{"compound": "C", "space_group": "Fd-3m, No. 227", "system": "under a constant hydrostatic pressure of 4 GPa, in tension along [100], other stresses relaxed, stress and strain counted from the hydrostatic state", "method": "r2SCAN meta-GGA", "remark": "past the first instability in r2SCAN", "minimum phonon frequency over q-points commensurate with a small supercell at a tensile strain of 32.5% (excluding acoustic modes at Γ, imaginary given as negative) [THz]": 4.19}
{"compound": "O-covered Ir(111) (0.25 ML, fcc sites, 2×2)", "system": "O atom (bonded to Mo) of intact adsorbed MoO2Cl2, coverage 0.98 per nm²", "method": "r²SCAN ΔSCF on r²SCAN+rVV10 geometries", "remark": "not checked against measurements; a bond of the surface opens", "O 1s binding energy plus the adsorbate-free surface's work function minus the 1s binding energy of O bonded to Mo in gaseous MoO2Cl2 [eV]": -2.97, "ΔBE_initial(O 1s) vs. O bonded to Mo in MoO2Cl2(g), with Φ of the adsorbate-free surface added [eV]": -0.16, "final-state relaxation contribution to the O 1s chemical shift from oxygen bonded to molybdenum in the free MoO2Cl2 molecule, vacuum-referenced by adding the adsorbate-free surface's work function [eV]": -2.81}
{"compound": "the aqueous cleavage of the Si-Ge bond of SiH2(GeH3)-GeH3 (a cluster model of SiGe) by OH⁻", "system": "3 further explicit waters, etchant at 1 mol/L, associative path", "method": "ωB97M-V/SMD//B3LYP-D4", "remark": "this method missed its lab check; no saddle was found, so a constrained structure stands in for it", "electronic energy of the silicon–germanium bond cleavage transition state (TS2) referenced to the infinitely separated reactants [kJ mol⁻¹]": -33.3}
{"compound": "amorphous Al2O3 with 7.2 OH per nm²", "system": "reaction O-H* + AlMe3 → O-AlMe2* + CH4 (AlMe3 = trimethylaluminium) at a full inhibitor layer of aniline (bound by aniline + OH* → C6H6N* + H2O; 4.5 per nm²), 1.11 nm² cell", "method": "HSE06-D3(BJ)//r²SCAN+rVV10", "remark": "not checked against measurements; one patch of a glass that a learned potential made; the slab has a lower form", "apparent activation energy relative to the separated reactants [eV]": 0.62, "E_a from the adsorbed state [eV]": 1.13, "TS energy on the inhibited surface relative to that on the uninhibited surface, each at its best site [eV]": 2.06, "adsorbed-product state energy with respect to the isolated reactants [eV]": -0.65, "overall reaction energy, separated reactants to separated products [eV]": -2.25}
{"compound": "amorphous In-Ga mixed oxide with a molar In-to-Ga ratio of 1:2", "system": "H atom (neighbours In at 1.93 Å (which has 4 O), In at 2.03 Å (4 O); nearest O at 2.77 and 2.79 Å) at an O vacancy holding one H (charge 0; as H on metal; the missing O was bonded to 2 In and 1 Ga; nearest metals In at 1.8 Å, Ga at 1.9 Å, In at 2.4 Å, Ga at 3.2 Å and Ga at 3.3 Å)", "method": "r2SCAN meta-GGA", "remark": "not checked against measurements; a learned potential made the glass; it may ionize in a larger cell; this form is never the stable one in HSE06", "¹H isotropic hyperfine coupling constant [MHz]": 176, "¹H hyperfine interaction along the principal axis of weakest coupling [MHz]": 167, "intermediate-magnitude principal value of the ¹H hyperfine tensor [MHz]": 170, "principal ¹H hyperfine coupling constant of greatest magnitude [MHz]": 192}
{"compound": "uncharged aqueous species [Ru(OH)3(H2O)3]", "system": "octahedral, doublet", "method": "ωB97M-V/SMD//B3LYP-D4 with no outer waters", "E_HOMO [eV]": -8.108, "E_LUMO (possibly a diffuse state) [eV]": 0.448, "continuum solvation energy [kJ mol⁻¹]": -181.3, "molecular dipole moment [D]": 6.77}
{"compound": "hydroxylated monoclinic HfO2 (-111) facet with 2.3 terminal OH and 2.3 μ-OH groups per nm²", "system": "surface Hf atom (bonded to 6 O, and to O of the adsorbate; 1.9 Å below the adsorbate-free surface's top heavy atom; one of 2 alike) beside intact adsorbed tricarbonyl(1,3-cyclohexadiene)ruthenium, coverage 0.76 per nm²", "method": "PBEsol ΔSCF on r²SCAN+rVV10 geometries", "remark": "its lab check passed, but had no case like this; its calibration, in a metal, may not carry over; less sure for a transition metal in a compound", "Hf 4f7/2 binding energy (referenced to the vacuum level of the adsorbate-free surface, calibrated to one measured line) [eV]": 21.17}
{"compound": "amorphous InGaZnO_x (In/Ga/Zn molar ratio 4/1/1)", "system": "O atom (of those within 4 Å) whose 1s level changes most at an O vacancy (charge +2)", "method": "LAK with a full core hole on r²SCAN geometries", "remark": "such values missed their lab check; a learned potential made the glass; some sites include a lasting rearrangement of the glass", "⟨E_onset⟩ of the O K edge (mean of 3 sites coordinated to 3 In, σ_abs = 0.25 Mb, broadening 1 eV, aligned to exp. ZnO peak) [eV]": 530.88, "centroid of the O K-edge X-ray absorption spectrum between 528 and 548 eV, broadened by 1 eV, aligned to the experimental peak of ZnO and averaged over 16 sites [eV]": 538.33, "minimum over 16 sites of the intensity-weighted mean energy of the O K-edge absorption in the 528–548 eV range, with 1 eV broadening and calibration to the measured ZnO peak [eV]": 537.93, "centroid energy E_c of the O K-edge X-ray absorption spectrum (integration window 528–548 eV, 1 eV broadening, measured ZnO peak as energy calibrant, largest value for 16 sites) [eV]": 538.89, "site-to-site variation (1σ) in the O K-edge XAS centroid energy across 16 sites [eV]": 0.27, "O K-edge XANES centroid over 528–548 eV, mean of the 3 sites coordinated to 2 In and 1 Ga, with 1 eV broadening and energies calibrated to the measured ZnO peak [eV]": 538.32}
{"compound": "pristine Ru(0001)", "system": "O atom (in C5H7O2; bonded to C, and to Ru of the surface; O-C 1.31 Å, O-surface Ru 2.03 Å) of the adsorbed product of the step Cu(acac)2 → Cu(acac)* + acac*, coverage 0.99 per nm²", "method": "r²SCAN+rVV10", "remark": "the product may have lower forms", "vertical position with respect to the top non-H surface atom prior to adsorption [angstrom]": 2.0}
{"compound": "InGaZnO4 in a low-density amorphous state at 4.75 g/cm³", "system": "O atom (bonded to 2 In and 2 Zn; to 1 In and 2 Zn without the defect; 2.78 Å from the defect) at an O vacancy holding one H (charge -1; as H on metal; the missing O was bonded to 3 In; nearest metals In at 2.0 Å, In at 2.6 Å, In at 2.9 Å, Zn at 3.1 Å and In at 3.6 Å)", "method": "HSE06 on r²SCAN geometries", "remark": "such values missed their lab check; a learned potential made the glass; metals trap two of the electrons, and in HSE06 such forms are almost never as stable as charge +1; the sign means little, as η is near 1", "¹⁷O quadrupolar coupling constant C_Q [MHz]": 1.74}
{"compound": "amorphous In-Zn mixed oxide with a molar In-to-Zn ratio of 1:5", "system": "In atom (bonded to 5 O; 2.88 Å from the defect) at an O vacancy holding two H (charge +2; as one H on metal and a hydroxyl; the missing O was bonded to 3 In; nearest metals In at 2.1 Å, In at 2.2 Å, In at 2.9 Å, Zn at 3.5 Å and In at 3.6 Å)", "method": "r2SCAN meta-GGA", "remark": "not checked against measurements; a learned potential made the glass; without the cell's charged background, about 0.2 eV higher per unit of positive charge; with the core hole its sign may differ", "ΔE_B(In 1s, initial state) with respect to the pristine-film In average [eV]": 0.13, "ΔE_B(In 1s, initial state) with respect to the same site in the defect-free cell [eV]": 0.19}
{"compound": "wurtzite AlN", "space_group": "P63mc", "system": "Li on Al's site next to interstitial H, in its lowest form at each charge", "method": "r2SCAN meta-GGA", "remark": "not checked against measurements", "relaxation volume at charge -1, Fermi level at the top of the valence band [Å^3]": 5.3, "defect relaxation volume in charge state -1 at E_F = E_CBM [Å^3]": -1.5, "strain derivative of the defect formation energy, dE_f/dε, for biaxial tension in the (001) plane, q = -1, E_F at the VBM [meV/%]": -202, "∂E_form/∂ε for [100] uniaxial loading with free lateral relaxation, tensile strain positive, charge -1, Fermi energy at the VBM [meV/%]": -72}
{"compound": "CuAl", "space_group": "C2/m, No. 12", "system": "migration of a lattice Cu atom into a neighboring V_Cu site, 2.63 Å jump with fractional vector -0.15, 0, -0.47, from the 4i Cu site whose nearest neighbor is Al at 2.38 Å to the 4i Cu site whose nearest neighbor is Al at 2.49 Å, cell with β = 125°", "method": "DFT (PBEsol)", "remark": "not checked against measurements", "migration energy E_m [eV]": 0.92, "backward hop barrier [eV]": 0.79}
{"compound": "bare Cu(111) surface", "system": "(cyclopentadienyl)tris(dimethylamido)hafnium adsorbed, 0.88 nm² cell", "method": "transition-state theory on rev-vdW-DF2//r²SCAN+rVV10", "remark": "this method missed its lab check on desorption; crowded by its periodic images", "150 °C rate constant for desorption as the intact molecule, as log10(k/s⁻¹)": 12.6}
{"compound": "β-Si3N4(0001) with 6.0 NH2 and 6.0 NH per nm²", "system": "reaction N-SiH2I* + NH2 → N-SiHI* + NH3 (hydrogen abstraction by a radical; following N-H* + SiH2I2 → N-SiH2I* + HI; the grafted Si is bonded to one NH of the surface), 1.50 nm² cell", "method": "r²SCAN+rVV10", "remark": "charges from the smooth valence density", "net charge on the reacting Si atom from Bader analysis of the transition state [e]": 2.54, "net charge on the reacting H atom from Bader analysis of the transition state [e]": -0.47, "net charge on the reacting N atom from Bader analysis of the transition state [e]": -0.91}
{"compound": "Si2ON2", "space_group": "Cmc21, No. 36", "system": "Mn_i", "method": "DD-RSH-CAM", "remark": "a lower state may be missing; less sure for a partly filled d or f shell; the host's gap may be too wide; this method missed its lab check", "charge-state transition level (-/3-) referenced to the VBM [eV]": 7.66, "charge-state transition level (-/3-) under the CBM [eV]": 0.45}
{"compound": "W5Si3", "space_group": "I4/mcm", "system": "W on Si's site paired with one Si vacancy", "method": "RPBE", "remark": "the same calculation in r2SCAN missed its lab check on diffusion in compounds", "E_f,eff (300 °C, stoichiometric composition) [eV]": 0.91}
{"compound": "gas-phase dissociative electron attachment e⁻ + Mg(OH)(OiPr) → Mg(OH)⁻ + OiPr", "method": "ωB97M-V//ωB97X-D3(BJ)", "remark": "not checked against measurements", "thermochemical threshold at 0 K [eV]": 2.94}
{"compound": "oxygen vacancy in an orthorhombic Hf0.5Zr0.5O2 capacitor with TiN(111) electrodes and 5.6 additional oxygen atoms per nm²", "system": "6.7 Å from the electrode's outer plane at interface 2, in the orthorhombic Hf0.5Zr0.5O2, at a site bonded to 2 Hf + 2 Zr, 6.3×10¹³ per cm²", "method": "HSE06 hybrid DFT", "remark": "one site in one model; includes a false magnetism of the electrode", "charge state adopted at the electrode's Fermi energy [e]": 0.00, "ΔN_Bader of the electrode due to the defect (positive for electrons gained)": 0.01, "shortest interatomic distance across the vacancy (Hf–Zr) [angstrom]": 3.37}
{"compound": "Zr-substituted Pca2₁ HfO2, 75% of cation sites", "system": "stress-free, one quasi-random Zr24Hf8O64 cell", "method": "r²SCAN+rVV10", "remark": "not checked against measurements", "K_VRH [GPa]": 217, "VRH shear modulus [GPa]": 113}
{"compound": "SrIrP", "space_group": "P213, No. 198", "system": "r2SCAN structure", "method": "r²SCAN+SOC", "⟨v_F⟩ [×10⁵ m/s]": 4.78}
{"compound": "WSi2", "space_group": "I4/mmm, No. 139", "system": "vacancy-mediated Cu diffusion, on Si's site, paired with a vacancy of Si, rich limits set by the pure elements or spontaneous vacancies, ignoring other compounds", "method": "r2SCAN meta-GGA", "remark": "this method missed its lab check; may not be converged with the cell's size; diffusion in real samples may be far faster", "activation energy of diffusion with equilibrium vacancies, W-rich [eV]": 2.77, "activation energy of diffusion with equilibrium vacancies, Si-rich [eV]": 3.24}
{"compound": "homogeneous gas-phase protolytic reaction between GeH4 and HCOOH producing GeH3OCHO and H2", "method": "PBE0-D3(BJ)//ωB97X-D3(BJ)", "heat of reaction ΔH at 298 K [kJ mol⁻¹]": -17.8}
{"compound": "a Si dangling bond (backed by two Si and one O) with added H near the interface of La-doped HfO2/SiO2 on Si(001)", "system": "0.4 Å into the Si from interface 4, the lower (001) face of Si against SiO2", "method": "HSE06 hybrid DFT", "remark": "one site in one model; a lower structure may be missing; this method missed its lab check", "energy released on binding a free H atom, with the defect in charge state 0 both before and after [eV]": 3.65, "E_bind (isolated H atom reference, E_F = E_VBM(Si), > 0 if bound) [eV]": 3.39, "BE relative to gas-phase atomic H (E_F = (E_C + E_V)/2 of Si, positive = favorable binding) [eV]": 3.65, "E_bind (isolated H atom reference, E_F = E_CBM(Si), > 0 if bound) [eV]": 3.65}
{"compound": "CHNH2/C54-TiSi2(111) (Si-terminated)", "method": "r²SCAN+rVV10//rev-vdW-DF2", "remark": "the same calculation in rev-vdW-DF2 missed its lab check", "E_f [CH4(g)/NH3(g)/H2(g) reference] [eV]": 1.37}
{"compound": "amorphous TiO2", "system": "reaction Ti-O + H2 → Ti-H + H-O of one molecule with one Ti-O bond, at one 1.83 Å bond picked for a low transition state, with the attacked Ti bonded to 6 O, and the leaving O to 2 Ti at an angle of 146° to the bond", "method": "r²SCAN+rVV10", "remark": "this method missed its lab check on reaction energies; a learned potential made the glass; other bonds change too; the search is unsure in glasses with a metal; reducing the cations instead may be far more favourable; the attacked bond doesn't fully break", "ΔE_rxn (vs. free molecule + empty glass, negative = favourable) [eV]": 0.78}
{"compound": "C6H6 adsorbed on Mo(321)", "system": "1.67 nm² cell", "method": "rev-vdW-DF2", "remark": "not checked against measurements; a forced packing, past saturation", "adsorption energy per adsorbate averaged over the adlayer, 3.0 per square nanometre, negative if bound [eV]": -1.72}
{"compound": "gas-phase dissociation BiMe⁻ → Bi + CH3⁻", "method": "ωB97M-V//ωB97X-D3(BJ)", "remark": "not checked against measurements", "D(0 K) [eV]": 2.84}
{"compound": "amorphous InGaZnO_x (In/Ga/Zn molar ratio 1/1/2)", "system": "O atom (bonded to 1 In and 2 Ga; 3.28 Å from the defect) at an O vacancy (charge +2; the missing O was bonded to 1 In, 1 Ga and 2 Zn; nearest metals Zn at 2.4 Å, In at 2.5 Å, Zn at 2.7 Å, Zn at 2.9 Å and Ga at 3.0 Å)", "method": "r2SCAN meta-GGA", "remark": "not checked against measurements; a learned potential made the glass; includes a lasting rearrangement of the glass; without the cell's charged background, about 0.2 eV higher per unit of positive charge; with the core hole its sign may differ", "ΔE_B(O 1s, initial state) with respect to the pristine-film O average [eV]": 1.00, "ΔE_B(O 1s, initial state) with respect to the same site in the defect-free cell [eV]": 0.21}
{"compound": "bixbyite In2O3", "space_group": "Ia-3", "system": "S on O's site, charge +2", "method": "r2SCAN meta-GGA", "remark": "such values missed their lab check, which had only other elements", "In 3d E_B(defective) − E_B(pristine) in the initial-state picture for an atom 2.4 Å from the defect centre [eV]": 1.22, "initial-state In 3d BE shift vs. pristine bulk (one atom at 2.6 Å from the defect center, lower-valued of 2 distinct environments there) [eV]": 0.82, "initial-state ΔE_B(In 3d) w.r.t. perfect crystal (one atom at r = 2.6 Å from defect center, higher-valued of 2 site types at this r) [eV]": 0.93, "initial-state In 3d BE shift vs. pristine bulk (one atom at 3.3 Å from the defect center, lower-valued of 2 distinct environments there) [eV]": 0.79, "initial-state ΔE_B(In 3d) w.r.t. perfect crystal (one atom at r = 3.3 Å from defect center, higher-valued of 2 site types at this r) [eV]": 1.05, "In 3d E_B(defective) − E_B(pristine) in the initial-state picture for an atom 3.4 Å from the defect centre [eV]": 0.71}
{"compound": "bare Co(0001) surface", "system": "band of the Co-S stretch of S bonded to C and three Co (mixed with the motion of the slab's own bonds; one mode per cell) at the reacting site after the step EtSH → SEt* + H* (EtSH dissociates at a bond to H), 0.8 nm² cell", "method": "DFT (PBEsol)", "remark": "the product may have lower forms", "bond length averaged over the stretching bonds [angstrom]": 2.125}
{"compound": "CH2* + NH* formation from CH2NH* on the (10-11) plane of ε-TaN with a terminating N layer", "method": "harmonic transition-state theory on RPBE//rev-vdW-DF2", "base-10 logarithm of the forward reaction rate constant in s⁻¹ at 200 °C": -0.9, "base-10 logarithm of the forward reaction rate constant in s⁻¹ at 300 °C": 1.6, "base-10 logarithm of the forward reaction rate constant in s⁻¹ at 400 °C": 3.4, "log10 of the reverse reaction rate per site in s⁻¹ at unit coverages and 300 °C": -6.8, "log10 of the reactive sticking probability at 300 °C": 0.0}